First-principles data

r2SCAN+rVV10 predicts that monoclinic zirconia (P2₁/c) has a D_calc of 5.84 g/cm3, a ΔE vs. competing phases of -375 meV per atom and an energy of cohesion of 7.69 eV/atom. Measurements on ZrO2 (P21/c) find a density of 5.68 g/cm³ (α) and a cohesive energy of 7.59 eV per atom (atomization enthalpy at 298 K, from measured heats, thermochemical cycle).

r2SCAN predicts that CdBe₄Te₅ (I4̄m2) has a D_calc of 5.25 g/cm3, a ΔE vs. competing phases of 37 meV per atom and an energy of cohesion of 3.21 eV/atom.

PBEsol predicts that Nb₄SiTe₄ (Pbam) has a D_calc of 6.49 g/cm3, a ΔE vs. competing phases of -78 meV per atom and a Fermi-level density of states of 0.14 per eV per atom.

r2SCAN gives Sc₄PtGa₃ (Im3̄m) a D_calc of 6.58 g/cm3, a ΔE vs. competing phases of 64 meV per atom, an energy of cohesion of 4.58 eV/atom and a Fermi-level density of states of 0.68 per eV per atom.

r2SCAN gives K₄Ta₃NbO₁₂ (R3̄m) a D_calc of 6.42 g/cm3, a ΔE vs. competing phases of 3 meV per atom and an energy of cohesion of 6.28 eV/atom.

r2SCAN+rVV10 gives zinc-blende ZnS (F4̄3m) a D_calc of 4.18 g/cm3, a ΔE vs. competing phases of -571 meV per atom and an energy of cohesion of 3.35 eV/atom. In the lab, ZnS (F-43m) shows a density of 4.079 g/cm³ (cubic, single crystal, 302 K) and a cohesive energy of 3.17 eV per atom (sphalerite).

r2SCAN predicts that Mg₃ZnO₄ (I4/mmm) has a D_calc of 4.48 g/cm3, a ΔE vs. competing phases of 22 meV per atom and an energy of cohesion of 4.86 eV/atom.

r2SCAN+rVV10 gives Cu₂CdGeTeSe₃ (Cm) a D_calc of 5.84 g/cm3, a ΔE vs. competing phases of 18 meV per atom and an energy of cohesion of 3.36 eV/atom.

r2SCAN predicts that LiMgIn (P3m1) has a D_calc of 3.91 g/cm3, a ΔE vs. competing phases of 46 meV per atom, an energy of cohesion of 2.12 eV/atom and a Fermi-level density of states of 0.25 per eV per atom.

LDA predicts that Sc2C (P-3m1) has a D_calc of 3.32 g/cm3, a ΔE vs. competing phases of 34 meV per atom and a Fermi-level density of states of 1.02 per eV per atom.

r2SCAN predicts that Cu₂HgSiSeS₃ (Cm) has a D_calc of 5.52 g/cm3, a ΔE vs. competing phases of 30 meV per atom and an energy of cohesion of 3.49 eV/atom.

r2SCAN predicts that LaAuTl₂ (I4/mmm) has a D_calc of 11.58 g/cm3, a ΔE vs. competing phases of 1 meV per atom, an energy of cohesion of 3.42 eV/atom and a Fermi-level density of states of 0.52 per eV per atom.

r2SCAN gives iridium monosilicide (P2₁3) a D_calc of 13.81 g/cm3, an energy of cohesion of 6.50 eV/atom and a Fermi-level density of states of 0.07 per eV per atom. Experimentally, IrSi (Pnma) has a density of 13.1 g/cm³.

r2SCAN predicts that Sr₃GaGe₃ (C2/m) has a D_calc of 4.87 g/cm3, a ΔE vs. competing phases of 52 meV per atom, an energy of cohesion of 3.47 eV/atom and a Fermi-level density of states of 0.23 per eV per atom.

r2SCAN+rVV10 gives Y₂Ga (Pnma) a D_calc of 5.31 g/cm3, a ΔE vs. competing phases of 35 meV per atom, an energy of cohesion of 4.42 eV/atom and a Fermi-level density of states of 0.46 per eV per atom.

r2SCAN predicts that YZrNi₂P₂ (P6₃/mmc) has a D_calc of 6.32 g/cm3, a ΔE vs. competing phases of -13 meV per atom, an energy of cohesion of 5.62 eV/atom and a Fermi-level density of states of 0.28 per eV per atom.

r2SCAN gives YMn₂Pd₉ (P4/mmm) a D_calc of 10.23 g/cm3, a ΔE vs. competing phases of 18 meV per atom, an energy of cohesion of 4.48 eV/atom and a Fermi-level density of states of 0.67 per eV per atom.

r2SCAN predicts that Mn₄FeGe₃ (P3̄1m) has a D_calc of 7.39 g/cm3, a ΔE vs. competing phases of -6 meV per atom, an energy of cohesion of 3.83 eV/atom and a Fermi-level density of states of 0.38 per eV per atom.

r2SCAN predicts that Ag2GaBSe4 (I-4) has a D_calc of 5.78 g/cm3, a ΔE vs. competing phases of 29 meV per atom and an energy of cohesion of 3.44 eV/atom.

PBEsol gives Ni₃InSnSe₂ (R3̄m) a D_calc of 8.13 g/cm3, a ΔE vs. competing phases of 10 meV per atom and a Fermi-level density of states of 0.56 per eV per atom.

r2SCAN gives Zn₂AlO₂N (Cmc2₁) a D_calc of 4.99 g/cm3, a ΔE vs. competing phases of 11 meV per atom and an energy of cohesion of 4.51 eV/atom.

r2SCAN gives Mg₂RuSn (P6₃/mmc) a D_calc of 5.78 g/cm3, a ΔE vs. competing phases of 28 meV per atom, an energy of cohesion of 3.41 eV/atom and a Fermi-level density of states of 0.54 per eV per atom.

r2SCAN predicts that RhIn₂Si₂ (C2/m) has a D_calc of 6.98 g/cm3, a ΔE vs. competing phases of 211 meV per atom, an energy of cohesion of 4.05 eV/atom and a Fermi-level density of states of 0.41 per eV per atom.

r2SCAN+rVV10 predicts that zinc metagermanate ilmenite has a D_calc of 6.32 g/cm3, a ΔE vs. competing phases of 13 meV per atom and an energy of cohesion of 4.68 eV/atom.

r2SCAN+rVV10 gives K2Zn(NH2)4 (P-1) a D_calc of 2.14 g/cm3, a ΔE vs. competing phases of -18 meV per atom and an energy of cohesion of 3.20 eV/atom. In the lab, it shows a density of 1.98 g/cm³ (single crystal, measured density).

r2SCAN+rVV10 gives Cu₂As (P4/nmm) a D_calc of 8.11 g/cm3, a ΔE vs. competing phases of 3 meV per atom, an energy of cohesion of 3.77 eV/atom and a Fermi-level density of states of 0.31 per eV per atom.

r2SCAN gives NdZnSbO (P4/nmm) a D_calc of 6.93 g/cm3 and a ΔE vs. competing phases of -46 meV per atom.

r2SCAN+rVV10 predicts that thortveitite-type Ca2As2O7 (C2/m) has a D_calc of 3.63 g/cm3, a ΔE vs. competing phases of 20 meV per atom and an energy of cohesion of 5.08 eV/atom.

r2SCAN gives TiTa₂C₂ (C2/c) a D_calc of 11.37 g/cm3, a ΔE vs. competing phases of 121 meV per atom, an energy of cohesion of 7.90 eV/atom and a Fermi-level density of states of 0.55 per eV per atom.

r2SCAN gives chalcopyrite LiGaTe2 (I-42d) a D_calc of 4.59 g/cm3, a ΔE vs. competing phases of -30 meV per atom and an energy of cohesion of 2.98 eV/atom.

r2SCAN+rVV10 predicts that Ca₄TeSe₃ (R3m) has a D_calc of 2.96 g/cm3, a ΔE vs. competing phases of 355 meV per atom and an energy of cohesion of 4.31 eV/atom.

r2SCAN gives ε-NiIn (P6/mmm) a D_calc of 8.46 g/cm3, a ΔE vs. competing phases of -33 meV per atom, an energy of cohesion of 3.75 eV/atom and a Fermi-level density of states of 0.42 per eV per atom.